Simulation summary

* F atom elimination from AsF3 upon gas-phase electron capture to leave the AsF2⁻ anion: r²SCAN-D4//ωB97X-D3(BJ) (remark: not checked against measurements) thermochemical threshold at 0 K 3.94 eV